InGaAl2O6 (C2/c, no. 15); DFT (r2SCAN); bulk modulus K: 125 GPa